rhombohedral Ca2Al3Si (space group R-3m, No. 166), (20-25) surface / DFT-r2SCAN / work function: 3.24 eV
Ba3InN (space group Pm-3m), (210) surface / DFT-r2SCAN / surface energy: 0.36 J/m2
tetragonal MgCdSe2 (space group I-42d, No. 122) / DFT-HSE06 / calculated least direct gap: 2.57 eV / calculated band gap with spin-orbit coupling: 2.44 eV
monoclinic Ag8In7ZrTe8Se8 (space group C2, No. 5), (110) surface / r2SCAN+rVV10 / surface energy: 0.38 J/m2
CuBe2GaTe4 (space group I-4) / r2SCAN+rVV10 / energy of formation: -0.38 eV/atom
rhombohedral Ba3La4O9 (space group R3, No. 146) / DFT-r2SCAN / net moment: 0.00 μB/atom
monoclinic aluminum trichloride (space group C2/m, No. 12), (001) surface / r2SCAN+rVV10 / ionization energy: 8.14 eV
Ta5Os (space group C2/m), (20-1) surface / DFT-r2SCAN / surface energy: 2.79 J/m2
triclinic In15TcSe16S8 (space group P1, No. 1) / r2SCAN+rVV10 / shear modulus: 9 GPa / Young's modulus: 23 GPa
ScRuSn (space group I4/mmm) / DFT-r2SCAN / calculated band gap: 0.00 eV
orthorhombic RbGd2CuTe4 (space group Cmcm, No. 63) / r2SCAN+rVV10 / calculated band gap: 0.80 eV
trigonal LiNb2CS2 (space group P3m1, No. 156), no spin / DFT-r2SCAN / volume: 15.2 Å³/atom
tetragonal MgZnSi2P4 (space group I-4, No. 82), (100) surface / DFT-r2SCAN / adsorption energy of whole H2 in r2SCAN: -0.12 eV
RePt8 (space group I4/mmm), (411) surface / DFT-r2SCAN / work function: 5.44 eV
orthorhombic NaInSn2 (space group P2_12_12_1, No. 19) / r2SCAN+rVV10 / volume: 29.6 Å³/atom
Ag8OsV7F48 (space group R-3) / DFT-r2SCAN / density: 4.29 g/cm³ / energy above competing phases: 0 meV/atom / cohesive energy: 4.13 eV/atom